First-principles data

crystal & functional & remark & result \\
\hline
amorphous Hf0.9Si0.1O2 on monolayer MoSe2 & dielectric-dependent PBE0 & a learned potential made the glass; this method failed its lab check & calculated gate dielectric bandgap 6.480 eV \\
ScN(001)/Cu(001) interface & r2SCAN+rVV10 & - & interlayer distance at the interface 2.32 Å \\